DFT results

With r²SCAN+rVV10, we obtain for LiBO₂ [I-42d] a heat of formation of -2.6 eV/atom. Experiment gives LiBO2 (P21/c) a formation enthalpy of -246.7 kcal/mol (298 K). Calculations on WSI [F-43m] with r²SCAN yield a heat of formation of -0.5 eV/atom.